DFT results

| compound | symmetry | functional | magnetic moment per atom [μB/atom] |
|---|---|---|---|
| NbVO5 | P4/n | SCAN | 0.00 |
| orthorhombic Mg5Rh2Pd | Immm | DFT-LDA | 0.00 |